DFT results

Mg2ZrO4 (space group Pbam) was studied in DFT (LDA) (remark: doubtful: it includes the strain energy of another functional's geometry), where its ΔE_f equals -3.32 eV/atom. Within vdW-DF3-opt1, Mg5ZnS2Se2Te2 (space group P1) is found to have a ΔE_f of -1.11 eV/atom. MgCdZn5S7 (space group R3m) was studied in hybrid DFT (HSE06), where its ΔE_f equals -1.02 eV/atom. Within DFT (r2SCAN), In2Ga4AlP7 (space group Imm2) is found to have a ΔE_f of -0.49 eV/atom.